Simulation summary

Within LDA on r²SCAN+rVV10 geometries, a free-standing (111) slab of monoclinic (P21/c) HfO2 with 2 cation layers (with 4 × (O replaced by 2 F) on each face per 49 Å² cell) (remark: not checked against measurements; it may have no barrier to the lower form; only metastable) is found to have a surface energy (mean of both faces, relative to the crystal and free HF and H2O at 0 K) of -0.78 J/m2, an energy relative to the bulk monoclinic (P21/c) phase and free HF and H2O at 0 K of -587.6 meV per cation, an energy change from the bare film (per O replaced by 2 F, taking up HF and giving off H2O, negative if favorable) of -1.812 eV and a magnitude of the difference between its faces' vacuum levels of 0.00 eV.

Within r²SCAN+rVV10, a free-standing (010) slab of monoclinic (P21/c) ZrO2 with 6 cation layers (with 3 H2O taken up on each face per 27 Å² cell) (remark: this method missed its lab check) is found to have a surface energy (mean of both faces, relative to the crystal and free H2O at 0 K) of -0.58 J/m2 and an energy change from the bare film (per H2O taken up, negative if favorable) of -1.217 eV.

Within HSE06 on r²SCAN+rVV10 geometries, a polar o-phase (Pca21) Hf0.5Zr0.5O2 (010) film with 6 layers of metal ions and vacuum on both sides (polar axis c, Hf and Zr in alternate planes, with 1 H2O taken up on each face per 27 Å² cell) (remark: the same calculation in r2SCAN+rVV10 missed its lab check) is found to have a surface energy (mean of both faces, relative to the crystal and free H2O at 0 K) of 0.78 J/m2 and an energy change from the bare film (per H2O taken up, negative if favorable) of -1.740 eV.